hexagonal dipalladium silicide; PBEsol; average DOS within approximately ±0.2 eV of the Fermi level: 0.208 states/eV per atom
Fe2Pd3Ni (space group C2/m); PBEsol+SOC; net magnetic moment μ: 1.3 Bohr magnetons per atom